Simulation summary

We ran r2SCAN on an In atom (bonded to 6 O at 2.14 to 2.20 Å) in amorphous oxide with a metal composition of In:Ga:Zn = 2:1:2 (quenched sample no. 5, free of defects) (remark: such values missed their lab check, which had only other elements; a learned potential made the glass) and found that its C_Q (e²qQ/h) of ¹¹⁵In is 29 MHz and its EFG asymmetry parameter η is 0.66.

When the etch step NF3(g) → 3 F (each on 1 Si) + N (on 1 N), with the surface's Si-N parted, and Si-N and Si-N formed (NF3 breaking its N-F bond) on adsorbate-free β-Si₃N₄(0001) (1.50 nm² surface cell) is calculated with r2SCAN+rVV10 (remark: the surface is metastable, as it has a lower form; charges from the smooth valence density), the net charge of the gas-derived atoms from Bader analysis of the adsorbed product state is -2.24 e.

We ran DD-PBE0 on HSE06 geometries on nickel on the lanthanum site (NiLa) in hexagonal lanthanum(III) oxide (-1 charge state, spin-1, near-C_3v symmetry) and found that its sum of La atomic spin populations is 0.01 electrons, its sum of Ni atomic spin populations is 1.77 electrons and its sum of O atomic spin populations is 0.22 electrons.

When the etch step (*O)3Si(OCH3) + HF(g) → (*O)3SiF + CH3OH(g) (HF replacing OCH3) on α-cristobalite SiO2(101) with 4.9 OCH3 per nm² (1.63 nm² cell) is calculated with HSE06-D3(BJ)//r2SCAN+rVV10 with a ωB97M-V cluster correction (remark: r2SCAN+rVV10 missed its lab check on barriers), the barrier height ΔE‡ above the adsorbed pre-reaction complex is 1.22 eV, the energy of the transition state with respect to the infinitely separated reactants is 0.79 eV and the ΔE‡_rev (adsorbed products → TS) is 1.40 eV.

We ran r2SCAN on r2SCAN+rVV10 geometries on a (110) slab in vacuum with 4 cation layers cleaved from bulk α-PbO₂-type TiO₂ (space group Pbcn) (top and bottom surfaces each with 2 H₂O added per 35 Å², Miller indices of the 4.5 × 5.5 × 4.9 Å cell) (remark: not checked against measurements; these methods wrongly put other TiO2 phases below rutile) and found that its total energy referenced to the bulk P42/mnm rutile phase and isolated H₂O molecules (T = 0 K) is -59.1 meV per cation and its E_bulk(parent crystal) − E_bulk(rutile, P42/mnm) is -19.5 meV per cation.

We ran HSE06 on r2SCAN geometries on an O atom (bonded to 4 In; 3.99 Å from the defect) at interstitial H (charge +1; as a hydroxyl; nearest metals Zn at 2.4 Å, Ga at 2.5 Å, In at 2.6 Å, In at 2.8 Å and In at 2.9 Å) in amorphous In-Ga-Zn oxide (In:Ga:Zn = 4:1:1) (remark: such values missed their lab check; a learned potential made the glass) and found that its ¹⁷O quadrupole coupling constant (C_Q) is 2.24 MHz.

When an ordered monolayer of the carboxylic acid C7H5F9O2 (R-COOH → RCOO* + ½ H2, R = 1H,1H,2H,2H-perfluorohexyl) on pristine (100) face of TiN is calculated with BEEF-vdW on rev-vdW-DF2 geometries (remark: not checked against measurements; a small difference, which magnifies errors), the grafting energy per additional molecule between grafting densities of 2.80 and 3.20 nm⁻² (negative = favourable) is -2.2 eV and the grafting energy per additional molecule between grafting densities of 3.20 and 3.74 nm⁻² (negative = favourable) is -2.8 eV.

We ran r2SCAN on ruthenium on the cadmium site (RuCd) in zinc-blende cadmium telluride (F-43m) (total magnetic moment 3 μB for q = +1 and 4 μB for q = 0, metastable configuration at q = +1) (remark: a lower electronic state was found) and found that its ΔQ in the one-dimensional configuration coordinate diagram (+1/0) is 5.50 amu^½ Å and its maximum atomic displacement between charge states +1 and 0 is 0.15 Å.